DFT results

formula  functional  remark  result
cubic CaSe(100) on trigonal CdAs2O6(10-10), fit 2  r2SCAN+rVV10  -  work of separation (WoS) 0.880 J/m²; d_min (film–substrate) 2.20 Å; interface dipole barrier -2.03 eV
cubic La(111) on hexagonal MoS2(0001)  r2SCAN+rVV10  this method failed a lab check: work of separation  work of separation (WoS) 1.43 J/m²
B1 MgO(100) on hexagonal CdS(10-10)  r2SCAN+rVV10  -  work of separation (WoS) 0.416 J/m²; d_min (film–substrate) 2.36 Å; interface dipole barrier -1.17 eV
orthorhombic BaAg2(112) on cubic TiN(100)  r2SCAN+rVV10  -  work of separation (WoS) 0.934 J/m²; d_min (film–substrate) 2.36 Å; work function of BaAg2 minus that of TiN -0.00574 eV
t-HfO2(001) on monoclinic MgV2O6(001), fit 3  r2SCAN+rVV10  -  work of separation (WoS) 1.08 J/m²; d_min (film–substrate) 1.97 Å; interface dipole barrier 0.923 eV
hexagonal Mg(10-10) on hexagonal close-packed Lu(10-11), fit 2  r2SCAN+rVV10  -  work of separation (WoS) 1.98 J/m²; d_min (film–substrate) 3.08 Å; work function of Mg minus that of Lu 0.243 eV
I-4 ZnAl2Te4(100) on F-43m GaAs(110)  r2SCAN+rVV10  -  work of separation (WoS) 0.217 J/m²; d_min (film–substrate) 2.57 Å; interface dipole barrier 0.0137 eV
zinc-blende BN(100) on tetragonal ZnP2(001)  r2SCAN+rVV10  -  work of separation (WoS) 1.41 J/m²; d_min (film–substrate) 1.66 Å; interface dipole barrier 2.71 eV